1. gas-phase reaction Hf(tBu)(NMe2)3 → HfH(NMe2)3 + Me2C=CH2: ωB97M-V//PBE0-D3(BJ) (remark: not checked against measurements) single-step enthalpy barrier at 298 K 141.7 kJ mol⁻¹, ΔG^‡ for one step at 298 K, 1 bar 143 kJ mol⁻¹, ΔG^‡ for one step at 500 K, 1 bar 144 kJ mol⁻¹, ΔG^‡ for one step at 700 K, 1 bar 144 kJ mol⁻¹
2. gas-phase reaction SiMe2(OMe)2 + NH3 → SiMe(NH2)(OMe)2 + CH4: ωB97M(2)//PBE0-D3(BJ) (remark: not checked against measurements; the barrier from the reactants' complex may be much higher) single-step enthalpy of the transition state relative to separated reactants at 298 K 207.3 kJ mol⁻¹
3. SnCl4 + BH3 → SnHCl3 + BH2Cl (gas-phase ligand exchange): CCSD(T)//ωB97X-D3(BJ) (remark: not checked against measurements; its basis overbinds saddles with such heavy atoms, so the barrier is probably too low) enthalpic barrier at 298 K from infinitely separated reactants along the singlet reaction path 5.4 kJ mol⁻¹
4. MoO2Br2 + SiCl4 → MoO2BrCl + SiBrCl3 (gas-phase ligand exchange): r2SCAN-D4//ωB97X-D3(BJ) (remark: not checked against measurements) enthalpic barrier at 298 K from infinitely separated reactants along the singlet reaction path 129.2 kJ mol⁻¹
5. gas-phase abstraction Rh(acac)3 + H → Rh(CH3C(O)CHC(CH2)O)(acac)2 + H2, acac: acetylacetonate: PW6B95-D3(BJ)//ωB97X-D3(BJ) (remark: the same calculation in ωB97M-V missed its lab check on activation energies) Δ‡H at 298 K (doublet PES, referenced to separated reactants) 18.6 kJ mol⁻¹
6. the gas-phase reaction Y(OtBu)3 → Y(OH)(OtBu)2 + Me2C=CH2: ωB97M-V//PBE0-D3(BJ) (remark: not checked against measurements) single-step enthalpy barrier at 298 K 274.8 kJ mol⁻¹, ΔG^‡ for one step at 298 K, 1 bar 276 kJ mol⁻¹, ΔG^‡ for one step at 500 K, 1 bar 277 kJ mol⁻¹, ΔG^‡ for one step at 700 K, 1 bar 279 kJ mol⁻¹
7. gas-phase reaction VBr4 + H2O → VBr3(OH) + HBr: r2SCAN-D4//PBE0-D3(BJ) (remark: not checked against measurements; the barrier from the reactants' complex may be much higher) single-step enthalpy of the transition state relative to separated reactants at 298 K 32.8 kJ mol⁻¹
8. gas-phase abstraction reaction of H atoms with AlF3 to give AlF2 and HF: ωB97M-V//ωB97X-D3(BJ) (remark: this method missed its lab check on activation energies; the saddle lies below the separated products) Δ‡H at 298 K (doublet PES, referenced to separated reactants) 78.6 kJ mol⁻¹
9. the gas-phase silylation Ta((CH3)3CN)(N(CH3)2)3 + Si2H6 → Ta((CH3)3CN)(N(CH3)2)2(SiH3) + SiH3N(CH3)2: PW6B95-D3(BJ)//ωB97X-D3(BJ) (remark: not checked against measurements) enthalpic barrier at 298 K from infinitely separated reactants along the singlet reaction path 37.5 kJ mol⁻¹
10. AlCl3 + SiH2I2 → AlCl2I + SiH2ClI (gas-phase ligand exchange): r2SCAN-D4//ωB97X-D3(BJ) (remark: not checked against measurements) enthalpic barrier at 298 K from infinitely separated reactants along the singlet reaction path 32.1 kJ mol⁻¹
11. gas-phase reaction Rh(acac)(cod) + H2 → RhH(cod) + Hacac, acac: acetylacetonato, cod: 1,5-cyclooctadiene: ωB97M(2)//PBE0-D3(BJ) (remark: not checked against measurements; the saddle lies below the separated products; oxidative addition wasn't searched) single-step enthalpy of the transition state relative to separated reactants at 298 K 121.4 kJ mol⁻¹
12. gas-phase reaction SnCl3(NHEt) → SnCl3(NH2) + C2H4: CCSD(T)//PBE0-D3(BJ) (remark: not checked against measurements) single-step enthalpy barrier at 298 K 277.5 kJ mol⁻¹
13. gas-phase reaction Li(iPr-amd) + H2O → Li(OH) + HiPr-amd, iPr-amd: N,N'-diisopropylacetamidinato: ωB97M-V//PBE0-D3(BJ) (remark: not checked against measurements; the saddle lies below the separated products; the reactants first form a complex; the barrier from the reactants' complex may be much higher) single-step enthalpy of the transition state relative to separated reactants at 298 K -63.6 kJ mol⁻¹, one-step Gibbs free energy barrier at 298 K and 1 bar relative to the separated reactants -16 kJ mol⁻¹, one-step Gibbs free energy barrier at 500 K and 1 bar relative to the separated reactants 16 kJ mol⁻¹, one-step Gibbs free energy barrier at 700 K and 1 bar relative to the separated reactants 49 kJ mol⁻¹
14. gas-phase reaction Sb(NEtMe)3 → Sb(NHMe)(NEtMe)2 + C2H4: PBE0-D3(BJ) (remark: not checked against measurements) single-step enthalpy barrier at 298 K 251.2 kJ mol⁻¹, molar entropy of activation for one step at 298 K and 1 bar -1 J/(mol K)
15. the gas-phase reaction InH2(iBu) → InH + isobutane: r2SCAN-D4//PBE0-D3(BJ) (remark: not checked against measurements) single-step enthalpy barrier at 298 K 184.0 kJ mol⁻¹
16. gas-phase reaction InMe2(NHEt) → InMe2(NH2) + C2H4: CCSD(T)//PBE0-D3(BJ) (remark: not checked against measurements) single-step enthalpy barrier at 298 K 265.2 kJ mol⁻¹
17. MoI4 + Si2H6 → MoHI3 + SiH3SiH2I (gas-phase ligand exchange): ωB97M-V//ωB97X-D3(BJ) (ωB97X-V for some structures) (remark: not checked against measurements) 298 K activation enthalpy for the triplet channel measured from the separated-reactant asymptote 70.8 kJ mol⁻¹
18. gas-phase reaction SnMe(NMe2)3 → SnHMe(NMe2)2 + MeN=CH2: ωB97M-V//PBE0-D3(BJ) (remark: not checked against measurements) single-step enthalpy barrier at 298 K 238.7 kJ mol⁻¹, ΔG^‡ for one step at 298 K, 1 bar 242 kJ mol⁻¹, ΔG^‡ for one step at 500 K, 1 bar 242 kJ mol⁻¹, ΔG^‡ for one step at 700 K, 1 bar 242 kJ mol⁻¹
19. gas-phase reaction Al(EtCp)I2 → AlHI2 + cyclo[C(CHCH3)CHCHCHCH]: r2SCAN+rVV10//PBE0-D3(BJ) (remark: the same calculation in ωB97M-V missed its lab check on main-group barriers; the saddle lies below the separated products; a bond opens before this saddle, over an unknown barrier) single-step activation enthalpy at 298 K 165.0 kJ mol⁻¹
20. gas-phase reaction Hf(CH3O)(MeCp)2(CH3) + Si(NH2)4 → Hf(NHSi(NH2)3)(CH3O)(MeCp)(CH3) + MeCpH, second reactant: a molecular model of an amino group; surface modeled: silicon nitride; MeCpH: 1-methylcyclopentadiene: PW6B95-D3(BJ)//ωB97X-D3(BJ) (remark: not checked against measurements; another of the model's groups binds in the highest saddle, which may lie too low) enthalpic barrier at 298 K from infinitely separated reactants along the singlet reaction path 81.8 kJ mol⁻¹
21. the gas-phase reaction BMe3 + HF → BMe2F + CH4: ωB97M(2)//PBE0-D3(BJ) (remark: not checked against measurements; the barrier from the reactants' complex may be much higher) single-step enthalpy of the transition state relative to separated reactants at 298 K 76.5 kJ mol⁻¹
22. the gas-phase reaction Al(CH3)ClI → AlI + CH3Cl: PBE0-D3(BJ) (remark: the same calculation in ωB97M-V missed its lab check on main-group barriers) single-step activation enthalpy at 298 K 408.8 kJ mol⁻¹, S(TS) − S(reactants) at 298 K and 1 bar, single step -2 J/(mol K)
23. gas-phase reaction GeH3(NEtMe) → GeH4 + MeN=CHMe: ωB97M-V//PBE0-D3(BJ) (remark: not checked against measurements) single-step enthalpy barrier at 298 K 307.1 kJ mol⁻¹, ΔG^‡ for one step at 298 K, 1 bar 307 kJ mol⁻¹, ΔG^‡ for one step at 500 K, 1 bar 306 kJ mol⁻¹, ΔG^‡ for one step at 700 K, 1 bar 304 kJ mol⁻¹
24. gas-phase reaction Si(CH3)3(N(C(CH3)(NCH3))(CH3)) → CH3NC(CH3)NCH2 + SiH(CH3)3: r2SCAN+rVV10//PBE0-D3(BJ) (remark: the same calculation in ωB97M-V missed its lab check on main-group barriers) single-step activation enthalpy at 298 K 290.0 kJ mol⁻¹
25. gas-phase reaction Rh(MeCp)(chd) → Rh(cyclo[CH2CHCHCHCHCH]) + MeCpH, MeCpH: 1-methylcyclopentadiene, chd: 1,3-cyclohexadiene: PBE0-D3(BJ) (remark: the same calculation in ωB97M-V missed its lab check on main-group barriers; the saddle lies below the separated products) single-step activation enthalpy at 298 K 279.9 kJ mol⁻¹, S(TS) − S(reactants) at 298 K and 1 bar, single step 1 J/(mol K)
26. gas-phase silyl group transfer between SiCl(CH3)3 and SiH4 producing CH3Si(CH3)2SiH3 and HCl: ωB97M-V//ωB97X-D3(BJ) (remark: not checked against measurements) enthalpic barrier at 298 K from infinitely separated reactants along the singlet reaction path 248.9 kJ mol⁻¹
27. the gas-phase reaction B(OtBu)3 → B(OH)(OtBu)2 + Me2C=CH2: ωB97M(2)//PBE0-D3(BJ) (remark: not checked against measurements) single-step enthalpy barrier at 298 K 243.7 kJ mol⁻¹
28. gas-phase reaction TiF4 + HI → TiF3I + HF: PW6B95-D3(BJ)//ωB97X-D3(BJ) (remark: the same calculation in ωB97M-V missed its lab check on activation energies) enthalpic barrier at 298 K from infinitely separated reactants along the singlet reaction path 64.5 kJ mol⁻¹
29. gas-phase reaction GeEt4 + HF → GeEt3F + C2H6: r2SCAN-D4//PBE0-D3(BJ) (remark: not checked against measurements; the barrier from the reactants' complex may be much higher) single-step enthalpy of the transition state relative to separated reactants at 298 K 121.0 kJ mol⁻¹
30. gas-phase reaction Sb(OtBu)3 + NH3 → Sb(NH2)(OtBu)2 + tBuOH: r2SCAN-D4//PBE0-D3(BJ) (remark: not checked against measurements; the barrier from the reactants' complex may be much higher) single-step enthalpy of the transition state relative to separated reactants at 298 K 41.2 kJ mol⁻¹
31. gas-phase reaction Al(OMe)3 + NH3 → Al(NH2)(OMe)2 + MeOH: CCSD(T)//PBE0-D3(BJ) (remark: not checked against measurements; the saddle lies below the separated products; the reactants first form a complex; the barrier from the reactants' complex may be much higher) single-step enthalpy of the transition state relative to separated reactants at 298 K -28.2 kJ mol⁻¹
32. gas-phase reaction GaMe2(O2CH) → GaHMe2 + CO2: ωB97M(2)//PBE0-D3(BJ) (remark: not checked against measurements) single-step enthalpy barrier at 298 K 154.7 kJ mol⁻¹